First-principles data

compound & system & method & result \\
\hline
gaseous Al(nPr)Cl & name: chloro(propyl)aluminium & ωB97M-V//ωB97X-D3(BJ) & Al 3s share of the extra electron's orbital in the relaxed anion 36 %; Al 3p share of the extra electron's orbital in the relaxed anion 33 %; C 2p share of the extra electron's orbital in the relaxed anion 14 %; Cl 3p share of the extra electron's orbital in the relaxed anion 6 %; share of the extra electron's orbital in the relaxed anion that lies outside the free atoms' occupied shells 6 %; root-mean-square radius of the extra electron's orbital in the relaxed anion 2.1 Å \\
gaseous AlMe(OMe) & name: methoxo(methyl)aluminium & ωB97M-V//ωB97X-D3(BJ) & Al 3s share of the extra electron's orbital in the relaxed anion 38 %; Al 3p share of the extra electron's orbital in the relaxed anion 30 %; C 2p share of the extra electron's orbital in the relaxed anion 11 %; O 2p share of the extra electron's orbital in the relaxed anion 5 %; share of the extra electron's orbital in the relaxed anion that lies outside the free atoms' occupied shells 9 %; root-mean-square radius of the extra electron's orbital in the relaxed anion 2.2 Å \\
gaseous AlCl2(OMe) & name: dichloro(methoxo)aluminium & ωB97M-V//ωB97X-D3(BJ) & Al 3s share of the extra electron's orbital in the relaxed anion 36 %; Al 3p share of the extra electron's orbital in the relaxed anion 35 %; Cl 3p share of the extra electron's orbital in the relaxed anion 17 %; share of the extra electron's orbital in the relaxed anion that lies outside the free atoms' occupied shells 8 %; root-mean-square radius of the extra electron's orbital in the relaxed anion 2.0 Å \\
gaseous AlCl2(NMe2) & name: dichloro(dimethylamido)aluminium & ωB97M-V//ωB97X-D3(BJ) & Al 3s share of the extra electron's orbital in the relaxed anion 32 %; Al 3p share of the extra electron's orbital in the relaxed anion 32 %; Cl 3p share of the extra electron's orbital in the relaxed anion 14 %; N 2p share of the extra electron's orbital in the relaxed anion 9 %; share of the extra electron's orbital in the relaxed anion that lies outside the free atoms' occupied shells 9 %; root-mean-square radius of the extra electron's orbital in the relaxed anion 2.2 Å \\
gaseous AlCl2(OCH2CF3) & name: dichloro(2,2,2-trifluoroethoxo)aluminium & ωB97M-V//ωB97X-D3(BJ) & Al 3s share of the extra electron's orbital in the relaxed anion 37 %; Al 3p share of the extra electron's orbital in the relaxed anion 34 %; Cl 3p share of the extra electron's orbital in the relaxed anion 17 %; share of the extra electron's orbital in the relaxed anion that lies outside the free atoms' occupied shells 8 %; root-mean-square radius of the extra electron's orbital in the relaxed anion 1.9 Å \\
gaseous AlCl(NHtBu) & name: (tert-butylamido)chloroaluminium & ωB97M-V//ωB97X-D3(BJ) & Al 3s share of the extra electron's orbital in the relaxed anion 50 %; Al 3p share of the extra electron's orbital in the relaxed anion 25 %; Cl 3p share of the extra electron's orbital in the relaxed anion 9 %; N 2p share of the extra electron's orbital in the relaxed anion 4 %; share of the extra electron's orbital in the relaxed anion that lies outside the free atoms' occupied shells 6 %; root-mean-square radius of the extra electron's orbital in the relaxed anion 2.0 Å \\
gaseous Al(iPr)Cl & name: chloro(isopropyl)aluminium & ωB97M-V//ωB97X-D3(BJ) & Al 3s share of the extra electron's orbital in the relaxed anion 34 %; Al 3p share of the extra electron's orbital in the relaxed anion 33 %; C 2p share of the extra electron's orbital in the relaxed anion 16 %; Cl 3p share of the extra electron's orbital in the relaxed anion 5 %; share of the extra electron's orbital in the relaxed anion that lies outside the free atoms' occupied shells 6 %; root-mean-square radius of the extra electron's orbital in the relaxed anion 2.2 Å \\
gaseous AlMe(NCO) & name: (isocyanato)(methyl)aluminium & ωB97M-V//ωB97X-D3(BJ) & Al 3s share of the extra electron's orbital in the relaxed anion 40 %; Al 3p share of the extra electron's orbital in the relaxed anion 31 %; C 2p share of the extra electron's orbital in the relaxed anion 13 %; share of the extra electron's orbital in the relaxed anion that lies outside the free atoms' occupied shells 7 %; root-mean-square radius of the extra electron's orbital in the relaxed anion 2.1 Å \\
gaseous Al(CF3)Cl & name: chloro(trifluoromethyl)aluminium & ωB97M-V//ωB97X-D3(BJ) & Al 3s share of the extra electron's orbital in the relaxed anion 46 %; Al 3p share of the extra electron's orbital in the relaxed anion 27 %; Cl 3p share of the extra electron's orbital in the relaxed anion 9 %; C 2s share of the extra electron's orbital in the relaxed anion 4 %; C 2p share of the extra electron's orbital in the relaxed anion 4 %; share of the extra electron's orbital in the relaxed anion that lies outside the free atoms' occupied shells 5 % \\